NiTaSi2 (space group Pmn21) / MACE-MPA-0 (machine-learned potential) / volume 13.1 Å³/atom
SnCdSc2O6 (space group P-6m2) / PBEsol / volume 13.2 Å³/atom